Simulation summary

MgMnSe₂ (space group P222₁) was studied in a study of an altermagnet's splitting in HSE06 (with r2SCAN's k-mesh correction) (remark: from a coarse k-mesh), where its average altermagnetic spin splitting (HSE06) equals 0.091 eV.
Within a study of an altermagnet's splitting in HSE06 (with r2SCAN+U's k-mesh correction), FHMnO (space group Pmn2₁) (remark: from a coarse k-mesh) is found to have an average altermagnetic spin splitting (HSE06) of 0.041 eV.
palladium(II) fluoride (PdF₂) (space group Pbcn) was studied in a study of an altermagnet's splitting in HSE06 (with r2SCAN's k-mesh correction), where its average altermagnetic spin splitting (HSE06) equals 0.038 eV.
Within a test of r2SCAN+U's magnetic order (no splitting calculated), MoNiO₃ (space group R3c) is found to have an average altermagnetic spin splitting (HSE06) of 0.000 eV.